r2SCAN meta-GGA run on Al9Ir3Y2 (#15) finished: shortest Ir–Al distance = 2.55 angstrom, shortest Y–Al distance = 3.02 angstrom
r2SCAN+rVV10 run on CoY6Cl10 (#2) finished: shortest Y–Co distance = 2.49 angstrom, shortest Y–Cl distance = 2.63 angstrom
r2SCAN+rVV10 run on SnFr2Te2Se (#12) finished: shortest Sn–Se distance = 2.63 angstrom, shortest Sn–Te distance = 2.69 angstrom, shortest Fr–Te distance = 3.76 angstrom
r2SCAN+rVV10 run on SrPbSn2Se4 (P2/m) finished: shortest Sn–Se distance = 3.02 angstrom, shortest Sr–Se distance = 3.08 angstrom, shortest Pb–Se distance = 3.09 angstrom
r2SCAN+rVV10 run on MnBa2Se3 (#63) finished: shortest Mn–Se distance = 2.50 angstrom, shortest Ba–Se distance = 3.23 angstrom
r2SCAN meta-GGA run on Ag6Al5 (P-1) finished: shortest Ag–Al distance = 2.72 angstrom
r2SCAN+rVV10 run on CuYCaTe2Se (#63) finished: shortest Cu–Se distance = 2.51 angstrom, shortest Cu–Te distance = 2.62 angstrom, shortest Y–Se distance = 2.88 angstrom, shortest Ca–Se distance = 3.01 angstrom
r2SCAN meta-GGA run on Rh2Pt9Zn (P4/mmm) finished: shortest Rh–Pt distance = 2.73 angstrom, first-neighbor distance r(Pt–Pt) = 2.75 angstrom, shortest Pt–Zn distance = 2.75 angstrom
r2SCAN meta-GGA run on ZrCoGe (Pnma) finished: shortest Co–Ge distance = 2.40 angstrom, shortest Zr–Co distance = 2.75 angstrom
r2SCAN meta-GGA run on Mg3Al (Imm2) finished: shortest Mg–Al distance = 3.03 angstrom
r2SCAN meta-GGA run on Cu2PdNi (#123) finished: first-neighbor distance r(Cu–Cu) = 2.58 angstrom, shortest Ni–Pd distance = 2.58 angstrom
r2SCAN meta-GGA run on Al8Co2Fe (#71) finished: shortest Fe–Al distance = 2.47 angstrom, shortest Co–Al distance = 2.48 angstrom